Simulation summary

We ran LAK on r2SCAN geometries on an In atom (bonded to 6 O; 3.06 Å from the defect) at an O vacancy holding one H (charge +1; as H on metal; the missing O was bonded to 1 In, 1 Ga and 1 Zn; nearest metals Ga at 2.0 Å, In at 2.1 Å, Zn at 2.7 Å, In at 3.1 Å and Ga at 3.4 Å) in non-crystalline InGaZnO4 formed by cooling at 270 kelvin per picosecond (remark: such values missed their lab check, which had only other elements; a learned potential made the glass) and found that its nuclear quadrupole interaction constant C_Q(¹¹⁵In) is 163 MHz.
When an In atom (bonded to 6 O; 2.60 Å from the defect) at interstitial H (charge +1; as a hydroxyl; nearest metals In at 2.6 Å, In at 2.6 Å, Ga at 2.7 Å, In at 3.1 Å and Zn at 3.2 Å) in amorphous phase of In-Ga-Zn-O with 10:1:1 cation stoichiometry is calculated with LAK on r2SCAN geometries (remark: such values missed their lab check, which had only other elements; a learned potential made the glass), the nuclear quadrupole interaction constant C_Q(¹¹⁵In) is 146 MHz.
When an In atom (with a share of the trapped electrons; neighbours O at 2.23, 2.36 and 2.37 Å; nearest metal Ga at 3.01 Å; 3.85 Å from the defect) at interstitial H (charge -1; as a hydroxyl; nearest metals Ga at 2.4 Å, Ga at 2.5 Å, Ga at 2.5 Å, Ga at 2.7 Å and In at 3.3 Å) in amorphous phase of In-Ga-Zn-O with 1:3:2 cation stoichiometry is calculated with HSE06 on r2SCAN geometries (remark: such values missed their lab check, which had only other elements; a learned potential made the glass; it may ionize in a larger cell; metals trap two of the electrons, and in HSE06 such forms are almost never as stable as charge +1), the nuclear quadrupole interaction constant C_Q(¹¹⁵In) is 251 MHz and the asymmetry ηQ of the quadrupole coupling tensor is 0.76.
We ran r2SCAN on an In atom (bonded to 6 O at 2.10 to 2.39 Å) in amorphous phase of In-Ga-Zn-O with 3:1:2 cation stoichiometry (melt-quench model no. 6, without defects) (remark: such values missed their lab check, which had only other elements; a learned potential made the glass) and found that its nuclear quadrupole interaction constant C_Q(¹¹⁵In) is 207 MHz and its asymmetry ηQ of the quadrupole coupling tensor is 0.23.